DFT results

formula	symmetry	case	functional	remark	result	expt.
tetragonal HfZrC2	No. 123	-	DFT-PBEsol	-	volume 12.5 Å³ per atom	-
Ga4Te3Se	P3m1	+0.75% biaxial strain in the (0001) plane	PBE+D3(BJ)	-	lattice constant a 4.037 Å; lattice constant c 16.39 Å; density 5.317 g/cm³; mean distance to the nearest neighbour 2.545 Å; shortest distance from Te to its first shell of neighbours 2.666 Å; longest distance from Te to its first shell of neighbours 2.670 Å	-
cinnabar HgTe	P3121	-	DFT-r2SCAN	doubtful	calculated band gap 0.89 eV	HgTe (phase not stated): band gap 0.0 eV (zero-gap material)
cubic perovskite calcium zirconate	-	Cmmm starting structure	MACE-MPA-0+D3(BJ) (machine-learned potential)	-	energy relative to the Pm-3m structure 0.00 meV/atom	-